First-principles data

Calculations on Fe4CoPdNi2 (I4/mmm) with TASK yield a DOS within ~0.2 eV of E_F of 0.748 states/eV per atom, a spin polarization around the Fermi energy of -67.79 % and a highest spin magnetic moment among all atomic sites of 3.056 μ_B.

Calculations on AgNi2S4 (P2/m) ((001) biaxial strain, ε = -2.4%) with r2SCAN yield a DOS within ~0.4 eV of E_F of 0.357 states/eV per atom, an E(ε) − E(0) of 8.326 meV per atom and an average of the two in-plane principal stresses (tension taken as positive) of -3.191 GPa.

With AM05, we obtain for Cu2InMnSe4 (I-42m) a total magnetic moment per atom of 0.50 Bohr magnetons per atom.

Calculations on AuCaCuGeS4 (C2) with HSE06 yield a calculated smallest direct gap of 1.155 eV and an orientationally averaged effective hole mass (harmonic average) of 0.629 m_0.

Calculations on cubic F6KRb2Y with LDA yield an electron effective mass m* of 0.53 m_0.

With LDA, we obtain for CaH6IrNa (P4/nmm) a calculated smallest direct gap of 3.245 eV.

With MACE-MPA-0 (machine-learned potential), we obtain for AgCa2CeS4 (P2/m) (remark: without LO-TO splitting) a highest optical phonon frequency at Γ of 266 1/cm.

With HLE17, we obtain for CdPb2SnTe4 (R3m) (pressurized to 1 GPa) a calculated energy band gap of 0.69 eV.